DFT results

AgScY2 in No. 123, (110) surface plane, 4.9 Å thick film by r²SCAN+rVV10 → density of states within about 0.2 eV of the Fermi level 1.476 states/eV per atom
AgTaS3 in Cmcm, Au substituting for Ag, 1 in 6 by PET-OMat-S (machine-learned potential) → substitution energy 0.26 eV
Ag2F8PdSn in No. 2, (110) surface plane, 7.5 Å thick film by DFT-PBEsol → calculated band gap 0.98 eV
Co2GaGe2 in No. 164, (0001) surface plane, 4.7 Å thick film by WC (remark: doubtful: it includes the strain energy of another functional's geometry) → surface energy 1.14 J/m²
ClLuO3Se in No. 62 by DFT-r2SCAN → volume 17.8 Å³ per atom
AgBaS2SeY in No. 63, Br_Se defect, substitution level 1/6 by DFT-PBEsol → substitution energy 0.74 eV
AlTaY in No. 129, neutral Ta_Al defect, vs. pure elements, 24 atoms/cell by DFT-r2SCAN → formation energy 2.23 eV
Mo6PS7Sr in No. 1, short dopant–dopant distance by HSEsol (remark: doubtful: it includes the strain energy of another functional's geometry) → interaction energy of the pair (negative for attraction) -1.338 eV
BaLa2Mg3 in No. 123, (101) surface plane, 11.4 Å thick film by BLYP → density of states within about 0.2 eV of the Fermi level 1.267 states/eV per atom
InLaMgZn2 in No. 119, neutral Zn_Mg defect, vs. pure elements, 25 atoms/cell by r²SCAN+SOC (remark: doubtful: it includes the strain energy of another functional's geometry) → formation energy 0.03 eV
BiTaO4 in P-1, Ru substituting for Ta (site 1 of 2), 1 in 4 by BLYP (remark: doubtful: it includes the strain energy of another functional's geometry) → substitution energy 7.70 eV
Sc2Te3 in R-3c, (0001) surface, 13.2 Å film by DFT-PBEsol → surface energy 0.04 J/m²
AsSTh in No. 129, (101) surface plane, 14.3 Å thick film by r²SCAN+D4 → surface energy 1.06 J/m²
BaNi2P4 in No. 139 by DFT (LDA) → density of states within about 0.4 eV of the Fermi level 0.386 states/eV per atom
HfSe2Te4TiZr in No. 8 by rev-vdW-DF2 → volume 27.3 Å³ per atom
CuIr2Nb, film, in (100) orientation,, ~8 Å slab cut parallel to {110} of the tetragonal parent structure, with Pd occupying the outermost Cu sites by DFT-PBEsol → mean distance to the nearest neighbour 2.630 Å, height between the outermost atoms 6.082 Å, distance from a replaced site to the nearest atom of the rest of the film 2.753 Å